DFT results

r²SCAN+rVV10 with HSE06 band edges gives a CaMg<sub>2</sub>As<sub>2</sub> (10-11) (P-3m1)/BiVO<sub>4</sub> (11-1) (C2/c) junction, lattice match 2 a valence offset (film less substrate) of 2.85 eV and a conduction offset (film less substrate) of 1.55 eV.